{"formula": "triclinic Cd₄Hg₃SeTe₆", "sg": "No. 1", "case": "neutral vacant Te site (Va_Te) (site 1 of 6), relative to the pure elements, supercell of 28 atoms", "xc": "N12", "remark": "doubtful: it includes the strain energy of another functional's geometry", "ΔE_f [eV]": 1.60}